First-principles data

formula  symmetry  case  theory  remark  hole effective mass mh* harmonically averaged over directions [m_0]
Li2ZrMoO6  #146  at 5 GPa  DFT-PBEsol  -  1.971
Zr3Si3N8  #174  cell parameters taken from Ge3Si3N8  DFT-PBEsol  -  0.692
Ba3In2O6  #139  -1.6% (100) biaxial strain  DFT-PBEsol  doubtful  0.931
AlN  #194  -  rev-vdW-DF2  -  1.984